Simulation summary

Within r2SCAN on HSE06 geometries, a vacancy–Mg defect pair (V$_\text{N}$–Mg$_\text{B}$) in c-BN (charge +1, spin 1/2, about C3v symmetry, nucleus: B with 4 N at 1.55 to 1.57 Å, 2.56 Å from the atom with the most spin, mean of 3 alike) (remark: the sign means little, as η is near 1) is found to have a quadrupole coupling eQVzz/h of ¹¹B of -0.40 MHz.